Simulation summary

[DFT-r2SCAN] LaAgN (space group P4/nmm): formation energy = -0.7 eV per atom
[DFT (LDA)] FeLiNa2H6 (space group No. 164): formation energy = -0.3 eV per atom
[PET-OMat-S (machine-learned potential)] PbAuSb (space group No. 216): shear modulus (Hill average) = 7.11 GPa, Young's modulus (Hill average) = 20.46 GPa, elastic constant C11 = 82.72 GPa, elastic constant C12 = 41.89 GPa, elastic constant C44 = 2.85 GPa, Poisson's ratio (Hill average) = 0.439
[rVV10] oxammite (C2H10N2O5), at 4 GPa: electron effective mass = 1.60 electron masses
[vdW-DF-cx] powellite (MoCaO4): shear modulus (Hill average) = 38.92 GPa, Young's modulus (Hill average) = 100.8 GPa, elastic constant C11 = 146.0 GPa, elastic constant C12 = 65.72 GPa, elastic constant C13 = 48.17 GPa; vs experiment: shear modulus 39.84 GPa (293 K, Hill average from single-crystal elastic constants), Young's modulus 103 GPa, C11 144 GPa (single crystal, 293 K), C12 65 GPa (powellite, single crystal, 298 K), C13 46.6 GPa (tetragonal, single crystal, 298 K)
[DFT-r2SCAN] Cr2V3 (space group No. 166), on the lattice of V3Mo2: mean distance to the nearest neighbour = 2.579 Å, mean distance from the Cr site to its 8 nearest neighbours = 2.611 Å
[WC] NbLaO4 (space group No. 141): electron effective mass = 1.08 electron masses
[r2SCAN+SOC] ScSbTe (space group P4/nmm): volume = 26 Å³ per atom
[DFT-r2SCAN] PbGe2Si5 (space group No. 25), +1.2% uniaxial strain along [001]: mean transverse strain = -0.351 %
[DFT (LDA)] Mo2CoGe (space group F-43m): density of states within about 0.2 eV of the Fermi level = 0.856 states/eV per atom, mean Fermi velocity = 2.529 10⁵ m/s, spin polarisation near the Fermi level = 40.23 %, largest spin moment on one atom = 0.577 μB
[SevenNet-0 (machine-learned potential)] Pd4NiAuSn2 (space group Pmmm) (remark: without LO-TO splitting): highest zone-center phonon = 163 cm⁻¹
[DFT-r2SCAN] AlB3As4 (space group No. 160), +3% uniaxial strain along [1-100], other dimensions held: calculated smallest direct gap = 0.807 eV